When YCuP2 (space group P4/nmm) (r2SCAN structure) is calculated with r²SCAN with spin–orbit coupling, the average carrier speed at the Fermi level is 10.7 ×10⁵ m/s.
When an O vacancy in a stack of amorphous HfO2 sandwiched between W(110) electrodes, with an excess of 6.2 O per nm² (1.4 Å from the electrode's outer plane at interface 2, at a site bonded to 1 Hf + 3 W, 8.8×10¹³ per cm²) is calculated with LAK (remark: one site in one model), the number of electrons transferred from the defect to the electrode (Bader) is 1.15.
We ran r²SCAN+rVV10 + harmonic transition-state theory on rescaled rev-vdW-DF2 geometries and vibrations on C diffusion into the Ru(0001) surface (1.7 C atoms/nm², from its most stable site on the surface to that up to 2.15 Å deep) and found that its decimal logarithm of the rate constant k in reciprocal seconds at 200 °C is -5.1, its decimal logarithm of the rate constant k in reciprocal seconds at 300 °C is -2.0 and its decimal logarithm of the rate constant k in reciprocal seconds at 400 °C is 0.2.
We ran r2SCAN on a vanadium substitutional on Ti in anatase (TiO2) (charge +1) and found that its average partial charge from Bader analysis of 2 oxygen atoms 1.8 Å away from the defect center is -1.08 e, its average partial charge from Bader analysis of 4 oxygen atoms 1.9 Å away from the defect center is -1.11 e, its Bader charge of one Ti atom 3.0 Å from the defect center is 2.33 e, its average partial charge from Bader analysis of 3 titanium atoms 3.1 Å away from the defect center is 2.33 e, its average partial charge from Bader analysis of 3 titanium atoms 3.8 Å away from the defect center is 2.33 e and its average partial charge from Bader analysis of 2 oxygen atoms 3.8 Å away from the defect center is -1.16 e.
We ran ωB97M-V//ωB97X-D3(BJ) on the gas-phase dissociation VO(OiPr) → V(OiPr) + O (remark: not checked against measurements; unsure, as CCSD(T) disagrees) and found that its dissociation energy at 0 K is 6.36 eV.
We ran PBEsol ΔSCF on r²SCAN+rVV10 geometries on a surface Ni atom (bonded to 6 Al and 4 Ni, and to I of the adsorbate; 0.2 Å below the adsorbate-free surface's top heavy atom; one of 6 alike) beside reacted SiI4 (split into Si (on Al and Ni) and 4 × I (on Al and Ni)) on clean NiAl(110) surface (coverage 1.08 per nm²) (remark: its lab check passed, but had no case like this; other products may be lower) and found that its Ni 2p3/2 XPS peak position on a Fermi-referenced binding-energy scale calibrated with one measured line is 852.80 eV and its E_B(Ni 2p3/2) − E_B(substrate Ni 2p3/2) is -0.08 eV.
We ran r2SCAN on C on Zr's site in monoclinic ZrO2 (space group P21/c) (neutral, C relaxed off the site, like an interstitial beside a vacancy) and found that its on-site spring constant k_min of carbon in the most compliant direction is 23.6 eV/Å², its C self-force constant in the principal direction of intermediate stiffness is 62.1 eV/Å² and its largest eigenvalue of the on-site force-constant matrix of C is 77.1 eV/Å².
When a single Ru adatom on Nb(110) is calculated with r²SCAN+rVV10 (remark: this method missed its lab check on barriers), the adatom migration barrier for hopping in the most favourable direction is 0.491 eV.
We ran transition-state theory on HSE06-D3(BJ)//r²SCAN+rVV10 on tetrakis(dimethylamido)hafnium adsorbed on a full inhibitor layer of aniline (bound by aniline + OH* → C6H6N* + H2O; 2.7 per nm²), less one molecule per cell, on amorphous MoO3 with 4.1 OH per nm² (a model of molybdenum's native oxide) (1.46 nm² cell) (remark: not checked against measurements; one patch of a glass that a learned potential made; with estimated vibrations) and found that its Arrhenius activation energy of molecular desorption at 250 °C is 1.79 eV, its log10 of the first-order rate constant for molecular desorption in s⁻¹ at 150 °C is -1.0, its log10 of the first-order rate constant for molecular desorption in s⁻¹ at 250 °C is 3.2 and its log10 of the first-order rate constant for molecular desorption in s⁻¹ at 350 °C is 5.9.
We ran PBEsol on r²SCAN+rVV10 geometries on an unsupported (110) nanosheet of 10 cation layers taken from cubic rock-salt MgO (Fm-3m) (2×2 cell, with 2 × (O replaced by NH) on each face per 50 Å² cell) (remark: not checked against measurements) and found that its γ_surf (mean of both faces, relative to the crystal and free NH3 and H2O at 0 K) is 3.1 J m-2, its energy relative to the bulk rock salt (Fm-3m) phase and free NH3 and H2O at 0 K is 483.9 meV per cation and its reaction energy ΔE per replacement of O with NH on the pristine film, consuming NH3 and releasing H2O (negative if favourable) is 1.180 eV.
We ran ωB97M-V/SMD//B3LYP-D4 on H2O2-mediated W–O bond scission in the WO3 model cluster WO2(OH)-OWO2OH in water without cleavage of the etchant's O–O bond (3 further explicit waters, etchant at 1 mol/L, a path on which the metal first binds the new group) (remark: this method missed its lab check; includes the metal's uptake of water; the metal may hold too few waters; forms with a further bridge, which can be much lower, were left out) and found that its relative Gibbs energy of the pre-reactive complex (25 °C, separated reactants as zero) is -30.7 kJ mol⁻¹, its ΔG‡(TS1) vs. separated reactants (W–O formation, 25 °C) is -0.8 kJ mol⁻¹, its Gibbs free energy of the first intermediate (bond intact, new non-water ligand on the metal) relative to the separated reactants at 25 °C is -22.8 kJ mol⁻¹, its G(TS2) − G(separated reactants) for H transfer at 25 °C is 18.4 kJ mol⁻¹, its Gibbs free energy of the second intermediate (bond intact, new non-water ligand on the metal) relative to the separated reactants at 25 °C is 8.7 kJ mol⁻¹ and its ΔG(separated reactants → W-O cleavage TS3) at 25 °C is 35.6 kJ mol⁻¹.
We ran transition-state theory on rev-vdW-DF2//r²SCAN+rVV10 on HfCl4 adsorbed on a full inhibitor layer of C6H6 (bound by C6H6 → C6H5* + ½ H2; 2.7 per nm²), less one molecule per cell, on bare W(110) (1.48 nm² cell, gas at 10 Pa) (remark: not checked against measurements; with estimated vibrations) and found that its base-10 logarithm of the equilibrium fractional coverage of the intact adsorbate at 250 °C, without reactions is 0.0.